First-principles data

Calculations on the reaction Mo(PhEt)2 → C16H19Mo* + H* (by C-H scission; Mo(PhEt)2 = bis(ethylbenzene)molybdenum) at a full inhibitor layer of butanethiol (bound by BuSH → C4H9S* + ½ H2; 6.1 per nm²), less one molecule per cell, on bare tungsten(110) (1.48 nm² cell, gas at 10 Pa) with transition-state theory on optB88-vdW//r2SCAN+rVV10 (remark: not checked against measurements; an unconfirmed saddle; the reference layer relaxed to a lower form; with estimated vibrations) yield a Arrhenius activation energy of the reaction from the adsorbed state (250 °C) of 1.42 eV, a log10 of the rate constant of the reaction from the adsorbed state in s⁻¹ (250 °C) of -2.0 and a log10 of the reverse rate constant in s⁻¹ (250 °C) of 10.6.